Simulation summary

ordered Cd0.5Hg0.5Te0.75S0.25 in P1; DFT (r2SCAN) (remark: doubtful: the gap is so narrow that the bands may be inverted); mean electron mass 0.03 electron masses